With PET-OMAD-S+D3(BJ) (machine-learned potential), we obtain for AlGa₄P₃Sb₂ (space group Cm) a formation energy of -0.24 eV/atom.

Calculations on Cd₅S₄Se (space group R3m) with AM05 (remark: doubtful: it includes the strain energy of another functional's geometry) yield a formation energy of -0.60 eV/atom.

With PBE+D3(BJ), we obtain for Hf2Sn2Se3S5 (space group Cm) a formation energy of -0.98 eV/atom.

With WC, we obtain for GeNiPtSi (space group Pmn2₁) (remark: doubtful: it includes the strain energy of another functional's geometry) a formation energy of -0.49 eV/atom.

Calculations on CdGe₂O₇Sn (space group C2) with PBEsol yield a formation energy of -1.64 eV/atom.

Calculations on GeSi₃W₂ (space group Cmmm) with r2SCAN+SOC (remark: doubtful: it includes the strain energy of another functional's geometry) yield a formation energy of -0.16 eV/atom.

With LDA, we obtain for a 2D sheet of CdCl2-type nickel iodide (layer number N = 1) (remark: not the ground state; doubtful: it includes the strain energy of another functional's geometry) a formation energy of -0.34 eV/atom.

Calculations on Fe2Ni2Tl2Te3S (space group C2) with PET-OMat-S (machine-learned potential) (remark: not the ground state) yield a formation energy of -0.16 eV/atom.

Calculations on Ge₂SSnTe₂ (space group Cm) with PET-MAD-S 1.6 (machine-learned potential) yield a formation energy of -0.15 eV/atom.

With r²SCAN, we obtain for Mg₃O₄Zn (space group Pmmm) a formation energy of -2.61 eV/atom.

With MACE-MPA-0 (machine-learned potential), we obtain for a 2D sheet of Al₇GaS₄Se₂Te₂ a formation energy of -0.69 eV/atom.

With PET-OMAD-S+D3(BJ) (machine-learned potential), we obtain for sulvanite-type copper tantalum selenide (space group P-43m) a formation energy of -0.37 eV/atom.